DFT results

We ran r²SCAN on Mn2Si (P63/mmc) and found that its width of the energy range where the principal components of Re ε differ in sign is 0.00 eV and its mean imaginary part of the interband dielectric function from 800 to 2500 nm is 28.
We ran r²SCAN on CaScSe2 (P4/nmm) and found that its Ca-3d N(EF) per eV per Ca atom is 0.097, its Sc-3d N(EF) per eV per Sc atom is 1.15 and its Se-4p N(EF) per eV per Se atom is 0.040.
When NiRh2Pt6 (C2/m) is calculated with r²SCAN, the shortest Ni–Pt distance is 2.70 Å, the closest Pt–Pt contact distance is 2.72 Å and the shortest Rh–Pt distance is 2.72 Å.
We ran r2SCAN+rVV10 on MnSb2Te4 (C2/m) and found that its electron mass parallel to the b-axis is 0.34 mₑ, its electron effective mass along an axis tilted 9 degrees from [10−1] is 0.52 mₑ and its electron effective mass along an axis tilted 18 degrees from [101] is 0.85 mₑ.
When Tl2UO10P2 (P-1) is calculated with r²SCAN, the shortest P–O distance is 1.52 Å, the shortest U–O distance is 1.77 Å and the shortest Tl–O distance is 2.21 Å.
When Cu8MgY3 (R3m) is calculated with r²SCAN, the electronic density of states at the Fermi level N(EF) is 0.61 per eV per atom.
When AlHg2CuS4 (I-4) is calculated with r²SCAN, the K0 is 71 GPa.
We ran r2SCAN+U+rVV10 on VInBr4 (C2/m) and found that its intraband plasma frequency is 0.30 eV, its root-mean-square Fermi velocity is 1.25 ×10⁵ m/s, its product of resistivity and mean free path is 785 ×10⁻¹⁶ Ω m², its plasma frequency along the direction where it is lowest is 0.14 eV, its plasma frequency along the direction where it is highest is 0.42 eV and its product of resistivity and electron mean free path along the most favourable axis is 459 ×10⁻¹⁶ Ω m².
When GaFe2Si (P4/mmm) is calculated with r²SCAN, the mean imaginary part of the interband dielectric function from 800 to 2500 nm is 8.1.
We ran HSE06 on CrCuGeS4 (Imma) and found that its computed band gap Eg is 0.78 eV.
We ran r²SCAN on Al4SrBa (F-43m) and found that its mean net atomic charge of Ba from Bader analysis is 0.95 e, its mean net atomic charge of Sr from Bader analysis is 1.23 e and its mean net atomic charge of Al from Bader analysis is -0.55 e.
We ran r2SCAN+rVV10 on GdAgTl2I6 (P-3) and found that its hole effective mass in the ab plane is 0.89 mₑ and its mh* (∥ c) is 1.2 mₑ.